Simulation summary

- bare amorphous InGaZnO4, one impact of a neutral 25 eV Ar atom, incident along the normal, aimed at a point 0.1 Å from the middle of the widest gap between the top atoms, on a line that passes 1.13 Å from O 1.8 Å below the top and 1.83 Å from Zn 2.4 Å below the top, slab at 0 K: PBEsol on r2SCAN geometries (remark: not checked against measurements; one trajectory, not a mean; a learned potential made the glass) energy of the relaxed post-impact slab and all outgoing species at rest, relative to the initial slab plus the isolated projectile 1.98 eV
- (101) face of α-cristobalite SiO2 carrying 2.4 OTMS and 2.4 OH per nm², one impact of a neutral 25 eV Ar atom, incident along the normal, on a line that passes 1.79 Å from H 0.4 Å above the top and 1.19 Å from H 0.1 Å below the top, slab at 0 K: PBEsol on r2SCAN geometries (remark: not checked against measurements; a longer run might end differently; one trajectory, not a mean) energy of the relaxed post-impact slab and all outgoing species at rest, relative to the initial slab plus the isolated projectile 0.28 eV
- rearranged form of bare β-Si3N4(0001), one impact of a neutral 35 eV Ar atom, incident along the normal, aimed at a point 0.1 Å from the highest Si atom, on a line that passes 0.10 Å from Si 0.6 Å below the top and 1.66 Å from N at the top, slab at 0 K: RPBE on r2SCAN geometries (remark: not checked against measurements; one trajectory, not a mean) energy of the relaxed post-impact slab and all outgoing species at rest, relative to the initial slab plus the isolated projectile 0.78 eV
- molybdenum (110) with 0.5 monolayer of adsorbed oxygen in threefold hollow sites, forming a (2×1) superstructure, one impact of a neutral 35 eV Ar atom, θ = 0°, impact point 0.1 Å from the topmost atom, O, trajectory 0.10 Å from O sitting 1.1 Å above the top and 1.65 Å from top-level Mo, T = 0 K: r2SCAN+rVV10 on r2SCAN geometries (remark: not checked against measurements; one trajectory, not a mean) energy of the relaxed post-impact slab and all outgoing species at rest, relative to the initial slab plus the isolated projectile 3.16 eV
- Br-Si(100)(2×1) with one Si-Br bond on each dimer atom, one impact of a neutral 35 eV Ar atom, θ = 0°, impact point 0.1 Å from the topmost atom, Br, trajectory 0.10 Å from Br sitting 2.1 Å above the top and 0.70 Å from top-level Si, T = 0 K: r2SCAN+rVV10 on r2SCAN geometries (remark: not checked against measurements; one trajectory, not a mean) energy of the relaxed post-impact slab and all outgoing species at rest, relative to the initial slab plus the isolated projectile 1.60 eV
- fluorinated monoclinic HfO2(-111), with 18.3 F per nm², after adding 6.1 HF per nm², one impact of a neutral 50 eV Ar atom, incident along the surface normal, aim point 0.1 Å from the topmost Hf, trajectory 1.11 Å from one F (1.6 Å above the top) and 1.72 Å from another F (1.2 Å above the top), T = 0 K: RPBE on r2SCAN geometries (remark: not checked against measurements; a longer run might end differently; one trajectory, not a mean) energy of the relaxed post-impact slab and all outgoing species at rest, relative to the initial slab plus the isolated projectile 1.83 eV